Calculations on an O atom (bonded to 1 In and 3 Zn at 1.95 to 2.22 Å) in non-crystalline In-Zn oxide of metal composition In:Zn = 1:2 (no defects, quench #1) with r2SCAN (remark: such values missed their lab check; a learned potential made the glass) yield a ¹⁷O quadrupole coupling C_Q (eQV_zz/h) of 2.10 MHz and a ηQ of 0.26.
With r2SCAN + Boltzmann transport with a constant mean free path, we obtain for Zr2Ni7 (C2/m) (r2SCAN structure, axes a < c < b) (remark: this method missed its lab check; the bands' parts of the mean Hall coefficient nearly cancel, so unequal scattering could change even its sign) a directional mean of the ordinary Hall coefficient for ωcτ ≪ 1 at 295 K (RH < 0 for electrons) of 1.12 ×10⁻¹⁰ m³/C.
Calculations on the added Zr atom (originally bonded to 6 F) carrying 2 Cl (the surface has 2 F fewer) on β-ZrF₄(100) with one added ZrF₄ unit (1.54 nm² supercell) with r2SCAN+rVV10 yield a Bader charge of the Zr atom of 2.67 e, an overall QTAIM (Bader) charge of the ligands of -1.15 e, a Δz(Zr), outward positive of 0.01 Å, a shortest surface bond of the Zr atom of 2.08 Å and a remaining surface coordination of the Zr atom, ligands excluded of 4.
With HSE06, we obtain for interstitial hydrogen close to the interface between Al₂O₃ and Al₀.₂₅Ga₀.₇₅N(0001) (4.6 Å into the Al0.25Ga0.75N from interface 1, the Ga face, (0001), of Al0.25Ga0.75N against Al2O3, bonded to 1 N at charge +1, bonded to 1 Al + 2 Ga at charge -1) (remark: one site in one model; the H stays a proton, with its electrons on the stack's own atoms; its depth differs with its charge; this method missed its lab check) a U_eff (q = 0) of -1.68 eV.
With r2SCAN, we obtain for the point defect In_Si in sinoite (Si₂ON₂) an unpaired-electron count n_unp at a net charge of 0 of 1, an unpaired-electron count n_unp at a net charge of -1 of 0.0 and an unpaired-electron count n_unp at a net charge of -3 of 0.0.
Calculations on a 2-atom Zn cluster on Ru(0001) (lowest flat-lying form) with r2SCAN+rVV10 (remark: the program warned about an electronic state) yield a minimum Zn–Zn distance within the cluster of 2.73 Å, a nearest-neighbor distance to a surface Ru atom of 2.52 Å, a cluster charge by Bader (QTAIM) partitioning of 0.38 e, a cluster net spin magnetic moment from Hirshfeld analysis of 0.0 μB and a cluster–substrate binding energy excluding the relaxation of the detached cluster (positive = bound) of 4.10 eV.
Calculations on F on the O site of o-Hf₀.₅Zr₀.₅O₂ sandwiched between TiN(111) electrodes having 5.6 more O per nm² (sheet concentration of 6.3×10¹³ cm⁻² in orthorhombic-phase Hf₀.₅Zr₀.₅O₂, 3.8 Å from the electrode's outer atomic plane at interface 1, site with bonds to 2 Hf and 1 Zr) with LAK (remark: one site in one model; not checked against measurements) yield a formation energy at the metal gate Fermi level, chemical potentials from F₂ and O₂ molecules of 1.13 eV.
Calculations on Si–O bond cleavage in Si(OH)₂F-OSi(OH)₃ (a cluster model of SiO₂) by H₃PO₄ in aqueous solution (microsolvated by 3 extra waters, 1 mol/L etchant, associative route, not the most favorable path found) with r2SCAN-D4/SMD//B3LYP-D4 (remark: this method missed its lab check) yield an effective activation Gibbs energy at 25 °C (maximum rise above the lowest preceding minimum, reactants included) of 49.1 kJ/mol.